Simulation summary

1. Ag4Rb3KSe4 (I4mm): optPBE-vdW calculated minimum vertical band gap 0.482 eV
2. α-cristobalite GeO2 (P41212): PBE0 calculated minimum vertical band gap 6.204 eV [lab value: GeO2 (rutile, P42/mnm): band gap = 4.68 eV]
3. Al3GaYN5 (Imm2), +1.5% (100) biaxial strain: r2SCAN meta-GGA calculated minimum vertical band gap 2.495 eV
4. In3GaP2Sb2 (C2), +2% biaxial strain in the (100) plane: evGW@r2SCAN calculated minimum vertical band gap 0.703 eV